Computed values

LDA on r2SCAN+rVV10 geometries run on free-standing (100) slab of polar orthorhombic (Pca21) HfO2 with 6 cation layers, polarization along c, 1×2 supercell of 51 Å², unpassivated, 1 La on Hf sites and 1 F on O sites, dopants in the first subsurface cation layer (remark: the same calculation in r2SCAN+rVV10 missed its lab check) finished: La segregation energy with respect to the middle of the slab (negative values favour segregation) = -0.364 eV per La
harmonic transition-state theory on RPBE//rev-vdW-DF2 run on reaction Rh(cod)(Cp)* → Rh(Cp)* + cod* on Rh(211) precovered with 11.2 H per nm², 1.78 nm² cell, cod: 1,5-cyclooctadiene (remark: DFT didn't follow the whole path; may be too fast, as any rise to the separated fragments isn't counted) finished: log10 of the probability of reaction per impinging gas molecule at 300 °C, provided the layer does not block it = -27.8
PBEsol on HSE06 geometries run on monoclinic ZnGaInO4 [P2/m], Rh-on-Ga substitution (RhGa), Ga and Zn ordered in rows, charge 0, spin 1, about Cs symmetry, nucleus: Zn with 4 O at 1.97 to 1.99 Å, 3.36 Å from the atom with the most spin, mean of 2 alike finished: eQV_zz/h (⁶⁷Zn) = 5.79 MHz, atomic spin population (Voronoi partitioning) = 0.015 electrons
r2SCAN+rVV10 run on bare GaAs(110), etch step (*As)2(*AsH)GaCl → the surface without it + GaCl(g) (GaCl leaving; once the site has reacted with 1 HCl), 1.35 nm² cell (remark: its k-points omit Γ, so the gap may be too wide) finished: computed thin-slab energy gap before the reaction step, taking surface states into account = 1.70 eV, computed post-step slab gap (thin slab, incl. surface states, free of gaseous products) = 1.36 eV
HSE06 + a hydrogenic model with r2SCAN's band mass run on triclinic Ge4SeS3 [P-1], Al interstitial (Al_i), chemically ordered alloy (remark: a lower state may be missing; this method missed its lab check) finished: (+1/0) defect level above the top of the valence band = 1.61 eV, (+1/0) defect level below the bottom of the conduction band = 0.03 eV
HISS run on vacant Si site near the boundary between Si4O5N2 and a Si(001) substrate, 7.7 Å into the Si from interface 1, at a site bonded to 4 Si (remark: one site in one model; a nearby site is lower; a lower state of another sort isn't counted; a broken-symmetry spin state; the same calculation in HSE06 missed its lab check) finished: disproportionation energy U_eff for 2 D^q → D^(q+1) + D^(q−1), q = +1 = 0.27 eV, disproportionation energy U_eff for 2 D^q → D^(q+1) + D^(q−1), q = 0 = 0.90 eV
harmonic transition-state theory on r2SCAN+rVV10//rev-vdW-DF2 run on (CH3)2NNH2* → CH3N(CH2)NH2* + H* on Mo(110) precovered with 10.7 CO/nm², in-plane cell area 1.12 nm² (remark: the same calculation in rev-vdW-DF2 missed its lab check on clean surfaces' barriers; the barrier may be too high, as the path starts above the reactants' lowest state; any barrier to entering the layer is left out; may be too fast, as any rise to the separated fragments isn't counted; further bonds break past the saddle) finished: log10 of the probability of reaction per impinging gas molecule at 300 °C, provided the layer does not block it = -2.8
rev-vdW-DF2 run on Si2H6 on Co/Si-terminated CoSi(100) with 3.4 preadsorbed CH2CHCH2 per nm², in-plane cell area 1.17 nm² (remark: the layer rearranges into a higher form than its reference, and a lower one may exist; an adsorbed state may be short-lived; it may split as it lands) finished: nearest-neighbour Si_ads–Co_surf distance = 2.31 Å, shortest adsorbate-surface Si-Si bond length = 2.60 Å, nearest-neighbour H_ads–Co_surf distance = 1.51 Å, largest Si-H bond length inside the adsorbate = 1.76 Å, internal Si-Si bond length of the adsorbate = 2.46 Å
hybrid DFT (HSE06) run on 4H-SiC, Hg-on-Si substitution (HgSi), 4H polytype, charge -1, spin 1/2, on the hexagonal site of Si, about C1 symmetry, nucleus: Si with 4 C at 1.84 to 1.90 Å, 1.84 Å from the atom with the most spin, mean of 2 alike (remark: the isotropic part lacks core polarization) finished: eigenvalue of A(²⁹Si) closest to zero = 20.4 MHz, ²⁹Si hyperfine parameter A2 (principal values ordered by magnitude) = 21.0 MHz, ²⁹Si HF tensor principal value Aii (largest in magnitude) = 21.3 MHz
one-shot HSE06 on r2SCAN+rVV10 orbitals and geometries run on free-standing (010) slab of polar orthorhombic (Pca21) Hf0.5Zr0.5O2 with 6 cation layers, polar axis c, Hf and Zr in alternate planes, 2×1 cell, bare, doped with 1 Si for Hf per 53 Å² cell, dopants in the second cation layer (remark: not checked against measurements) finished: Si solution energy E_sol (α-cristobalite as source, monoclinic HfO2 as by-product) = 0.083 eV per Si
DFT (PBEsol) run on ZrO2 + 6.25 at.% Ga (cation basis), orthorhombic Pbca, antipolar, with 1.56% of O sites empty to balance the dopant charge, coherent with the (001) plane of the polar phase at 0% biaxial strain, in its own most stable orientation, one SQS supercell (Zr30Ga2O63) (remark: not checked against measurements) finished: relative energy with respect to the ferroelectric Pca2_1 film = 5.2 meV per formula unit
HISS run on rutile GeO2 [P42/mnm], N-on-O substitution (NO), spin-polarized, total moment 1 μB at charge state +4 and 0 μB at charge state +3, not the lowest-energy structure but a metastable one at charge state +3 (remark: it has rearranged away from the named sites; the same atoms are lower as another defect; one charge is never the lowest (negative U); such values missed their lab check) finished: E(q = +4, Req of q = +3) − E(q = +4, Req of q = +4) = 1.69 eV, Huang–Rhys factor on the q = +4 potential energy surface, starting from the q = +3 structure = 37, effective phonon energy ħΩ in charge state +4, along the +4/+3 configuration coordinate = 40 meV, E(q = +3, Req of q = +4) − E(q = +3, Req of q = +3) = 2.00 eV, Huang–Rhys factor on the q = +3 potential energy surface, starting from the q = +4 structure = 36, effective phonon energy ħΩ in charge state +3, along the +4/+3 configuration coordinate = 52 meV
DFT (r2SCAN) run on N segregant at the Σ3 (111)[1-10] STGB in bcc Ta, solute concentration at the boundary of 1 atom/0.76 nm² (remark: not checked against measurements; the host has moments that may be an artifact) finished: E_seg^FS (interstitial site in bulk Ta → most stable site on either fracture surface, negative = bound) = -0.20 eV
G0W0@ωB97X-D3(BJ)//ωB97X-D3(BJ) run on gaseous NHEt, name: ethylaminyl radical (remark: not checked against measurements) finished: BE of occupied level 13 (levels counted from the highest, degeneracies grouped) = 28.1 eV
RPBE-D3//r2SCAN+rVV10 run on RuCp2 adsorbed on bare amorphous Al2O3, not dissociated, surface concentration 0.90E14 cm-2 (remark: not checked against measurements; one small patch, and a learned potential made the glass; a bond of the surface opens) finished: E_ads (negative for stable adsorption) = -1.27 eV
PBEsol on HSE06 geometries run on monoclinic HfO2 [P21/c], complex formed by a La-on-Hf substitution and a Sc-on-Hf substitution (LaHf–ScHf), charge -1, spin 1/2, about C1 symmetry, nucleus: La with 7 O at 2.23 to 2.47 Å, part of the defect, 2.35 Å from the atom with the most spin (remark: this charge is never the stable one) finished: atomic spin population (Voronoi partitioning) = 0.029 electrons
ωB97M-V/C-PCM//B3LYP-D4 run on Si-O scission by HOAc (aqueous, SiO2 modeled as the cluster SiF3-OSi(OH)3), microsolvated by 3 extra waters, 1 mol/L etchant, associative route (remark: this method missed its lab check) finished: Gibbs free energy of the product complex relative to the separated reactants at 25 °C = 39.8 kJ mol⁻¹
r2SCAN+rVV10 run on bilayer of α-In2Se3-type Al2Te3 (fourfold side down) on α-In2Se3-type Al2Te3 (fourfold side up) with its upper layer shifted 1/6 of the cell's long diagonal from AcBbA AbBcA stacking, sites lettered from the bottom, anions in capitals, AcBbA BcCaB is at 1/3 (remark: not checked against measurements) finished: energy referenced to the AcBbA BcCaB stacking sequence = 46.38 meV per unit cell, interlayer spacing d (between the facing atomic planes) = 3.935 Å, electrostatic potential step Δφ across the slab (vacuum above minus below) = -3.5 mV
r2SCAN+rVV10 run on organosilicate glass (SiCOH) with CH3/Si = 1/3 (Si30C10O55H30 model), reaction Si-CH3 + H2S → Si-SH + CH4 of one molecule with one Si-CH3 bond, in the cleavage product of one 1.84 Å bond selected for a low-lying TS, attacked Si originally coordinated to 3 O and 1 C, departing C to 3 H and 1 Si at 109°, 111° and 112° relative to that bond (remark: the glass is a bond-switching model) finished: Si···S separation of the attacked centre and the guest molecule's S = 2.12 Å
optB86b-vdW run on bilayer of GaSe-type Ga2SeTe (Se-Ga-Ga-Te from the bottom) on ZrSe2 in AbC AccA stacking, sites labeled bottom to top, uppercase for anions and lowercase for cations, strained to the same lattice parameter (remark: not checked against measurements; rough, as the gap is nearly or fully closed; sensitive to the choice of valence shells) finished: interlayer spacing d (between the facing atomic planes) = 3.098 Å
DFT (r2SCAN) run on tetragonal Ti2N [P42/mnm], Re interstitial migration finished: μ(Re) in the lowest-energy state = 0 μB, ΔV_rel (ground state) = 21.2 Å^3, d_min(Re-Ti) in the lowest-energy configuration = 2.19 Å
transition-state theory on PBEsol with r2SCAN+rVV10's prefactor run on individual Ta adatom at the Re(0001) B-step with triangular microfacets (remark: the same calculation in r2SCAN+rVV10 missed its lab check on barriers) finished: hopping rate per path for step descent at 25 °C = 9.4e-16 s⁻¹, hopping rate per path for step descent at 100 °C = 3e-10 s⁻¹, hopping rate per path for step descent at 250 °C = 0.00057 s⁻¹, hopping rate per path for step descent at 400 °C = 1.7 s⁻¹
hybrid DFT (HSE06) run on a Si vacancy near the interface of HfSiO4 on Si(001), 3.1 Å into the Si from interface 1, the upper (001) face of Si against HfSiO4, at a site bonded to 4 Si (remark: one site in one model; shallow levels aren't counted; includes a wider rearrangement of the stack; the defect moves or rebonds away from this site) finished: charge state stable for all Fermi levels in the Si band gap = 0.00 e
r2SCAN + one-dimensional multiphonon theory with HSE06 coupling run on β-Si3N4 [P63/m], C on Si's site next to Ge on Si's site, net spin 1 μB at charge -1 and 0 μB at charge -2 (remark: from an extrapolated curve; other routes probably dominate; such values missed their lab check badly, and real capture can be far faster) finished: hole capture cross-section σp at 300 K via direct multiphonon emission, defect charge q = -2 before capture = 5e-17 cm²